{"formula": "Cd2 Cu1 Ga1 Se4", "sg": "#121", "xc": "DFT-PBEsol", "lowest optical phonon frequency at Γ (imaginary shown as negative) [cm-1]": 48.97, "average κL at 300 K [W/mK]": 4.537, "lattice contribution to the thermal conductivity normal to the c axis at 300 K [W/mK]": 4.655, "lattice contribution to the c-axis thermal conductivity at 300 K [W/mK]": 4.299, "orientation-averaged phonon thermal conductivity at 300 K for isotopically pure material [W/mK]": 4.588}
{"formula": "Cd2BiSbO6", "sg": "R-3", "xc": "SevenNet-0 (machine-learned potential)", "lowest optical phonon frequency at Γ (imaginary shown as negative) [cm-1]": 67.13}